r2SCAN+rVV10 gives ZrW2(100)/Cu(100) an interfacial work of separation of 4.02 J/m², a shortest film–substrate distance of 2.45 angstrom and a Φ(ZrW2) − Φ(Cu) of -0.400 eV.
r2SCAN+rVV10 predicts that I41md TaP(103) on Pmn21 Ag3AsS4(010), fit 2 (remark: this method failed a lab check: work of separation) has an interfacial work of separation of 1.10 J/m².